compound; space group; case; method; result; measured
GeS2; Fdd2; iron-for-germanium substitution (site 1 of 2), 1-in-12 replacement; PBEsol+U; "net spin moment of the cell 3.996 μB; largest spin moment on one atom 3.883 μB"; -
ZnSnSb2; I-42d; Bi substituting for Sb, 1 in 16; r²SCAN; "mean distance from the doped site to its 4 nearest neighbours 2.817 Å; change in volume per atom 0.724 %"; -
bct Sn; I4/mmm; (101) surface, 12.8 Å film; MVS; calculated band gap 0.0 eV; bulk Sn (α): band gap 0.0 eV (300 K, direct)
Mg3Zn2; Immm; (100) surface, 4.4 Å film; MS0; calculated band gap 0.0 eV; -
CsCaI3; R-3c; (10-10) surface, 10.0 Å film; GGA-PBEsol; ionization potential 6.1 eV; -
YFeF6; C2/m; two-dimensional (2D) nanosheet, 2-layer slab; HSE; calculated band gap 5.1 eV; -
CaCu4In; F-43m; neutral indium-site vacancy, 24 atoms per supercell, pure elements as reference; GGA-PBEsol; formation energy 1.8 eV; -
YSc2CBi; P2/m; germanium-for-bismuth substitution, 1-in-6 replacement; vdW-DF3-opt1; density of states within about 0.4 eV of the Fermi level 0.726 states/eV per atom; -
FeCo2Ga; Fm-3m; (110) surface, 8.0 Å film; rev-vdW-DF2; work function 5.0 eV; -
CaAs2(010) slab; Pnma; 7.6 Å slab; HSE; calculated smallest direct gap 1.450 eV; -
CrGaB2O6; R-3; -; r²SCAN; "lattice constant a 4.584 Å; lattice constant c 14.24 Å"; -
ordered Mg0.375Cd0.25Zn0.375Se; Pm; aluminum-for-zinc substitution (site 2 of 3), 1-in-6 replacement; r²SCAN; "lattice constant a 7.257 Å; lattice constant b 4.196 Å; lattice constant c 13.81 Å; mean distance from the doped site to its 4 nearest neighbours 2.483 Å; change in volume per atom 1.404 %"; -